We ran transition-state theory on HSE06-D3(BJ)//r2SCAN+rVV10 on the reaction O-H* + HfCl4 → O-HfCl3* + HCl at a full inhibitor layer of bis(dimethylamino)dimethylsilane (bound by SiMe2(NMe2)2 + H* → SiC4H12N* + C2H7N; 2.1 per nm²), less one molecule per cell, on amorphous SiO₂ with 4.1 OH per 100 Å² of surface (cell footprint 1.45 nm², gas pressure set to 10 Pa) (remark: not checked against measurements; an unconfirmed saddle; one patch of a glass that a learned potential made; the reference layer relaxed to a lower form; the slab has a lower form; with estimated vibrations) and found that its log10 of the net rate per site in s⁻¹, ignoring competing reactions (150 °C) is 4.0, its log10 of the net rate per site in s⁻¹, ignoring competing reactions (250 °C) is 3.7 and its log10 of the net rate per site in s⁻¹, ignoring competing reactions (350 °C) is 3.1.
When the reaction Mo(CO)6 → Mo(CO)5* + CO at a full inhibitor layer of HCOOH (bound by HCOOH + NH2* → CHO2* + NH3; 4.3 per nm²) on amorphous Si₃N₄ surface with 4.3 NH₂ nm⁻² and 4.3 NH nm⁻² (cell footprint 1.16 nm², gas pressure set to 10 Pa) is calculated with transition-state theory on ωB97M-V//r2SCAN+rVV10 (remark: not checked against measurements; an unconfirmed saddle; its edge-sharing tetrahedra may be unusually reactive; one patch of a glass that a learned potential made; the separated products may be too high; the slab has a lower form; with estimated vibrations), the log10 of the net rate per site in s⁻¹, ignoring competing reactions (150 °C) is -9.6, the log10 of the net rate per site in s⁻¹, ignoring competing reactions (250 °C) is -7.8 and the log10 of the net rate per site in s⁻¹, ignoring competing reactions (350 °C) is -6.5.